Calculated properties

NaTmS2(10-14)/CaS(100) heterojunction by r2SCAN+rVV10 with HSE06 band edges (remark: 4f levels left out) → valence band step from the substrate to the film -0.0255 eV, conduction band step from the substrate to the film -0.254 eV
C2/m CuAl(001) on I-42d CuAlTe2(110), fit 2 by r2SCAN+rVV10 with HSE06 band edges (remark: this method failed a lab check: a barrier's change between two metals on one substrate) → n-SBH 1.24 eV, p-SBH 0.868 eV
Ti2AlC(0001)/InSb(111)A stack by r2SCAN+rVV10 → closest atomic contact across the interface 2.82 Å, dipole potential step across the interface 0.483 eV
Cd0.8125Zn0.1875Se/Zn0.375Cd0.25Mg0.375S0.1875Se0.8125 heterostructure, pseudomorphic on InP(001) by HSE06 + spin-orbit coupling → conduction band step from the first layer to the second layer 0.629 eV, valence band step from the second layer to the first layer 0.355 eV, calculated bandgap of the first layer 1.46 eV, calculated bandgap of the second layer 2.44 eV
Zr2Ni2Si3 (Cmcm) by r2SCAN → crystallographic density D_x 6.22 g/cm^3, decomposition energy (negative if stable) 48 meV per atom, atomization energy per atom 5.79 eV per atom, electronic DOS g(E_F) 0.36 per eV per atom
Pm-3m LaCd(100) on Cmcm BaZnOS(010) by r2SCAN+rVV10 → closest atomic contact across the interface 2.95 Å, dipole potential step across the interface -0.260 eV
Bi2Se3O10(100)/La4Ti3O12(10-14) stack by r2SCAN+rVV10 → work of separation per unit area 0.845 J m⁻², closest atomic contact across the interface 1.80 Å, dipole potential step across the interface 1.55 eV
Ag(111)/Sr3GaN3(0001) stack by r2SCAN+rVV10 (remark: this method failed a lab check: work of separation) → work of separation per unit area 1.12 J m⁻²